Computed values

DFT (r2SCAN) run on tetragonal BaNiSn3 (space group I4mm) finished: ΔHf = -0.50 eV per atom
HSE06+D3(BJ) run on monoclinic C10H6B2F4N4 (space group C2/m), under an applied pressure of 2 GPa (remark: without LO-TO splitting) finished: highest optical phonon frequency at Γ = 3507 cm^-1